Computed values

r²SCAN run on tetragonal CsRbCd2P2 [P4mm, tetragonal], biaxial ε_∥ = +0.8%, (001) plane finished: energy relative to the unstrained cell = 0.735 meV/atom, mean in-plane stress, positive in tension = 0.490 GPa
rigid-ion Morse (force field) run on Ruddlesden–Popper Sr4Ti3O10, biaxial ε_∥ = +1%, (001) plane finished: energy relative to the unstrained cell = 1.746 meV/atom, mean in-plane stress, positive in tension = 2.136 GPa
r²SCAN+D3(BJ)+SOC run on stannite copper cadmium tin selenide [I-42m, tetragonal], +3% uniaxial strain parallel to [001] finished: energy relative to the unstrained cell = 2.518 meV/atom, uniaxial stress, positive in tension = 1.160 GPa
rigid-ion Morse (force field) run on Mg3Zn4O7 [R3m], +3% biaxial strain in the (0001) plane, other dimensions held finished: energy relative to the unstrained cell = 19.55 meV/atom, mean in-plane stress, positive in tension = 8.229 GPa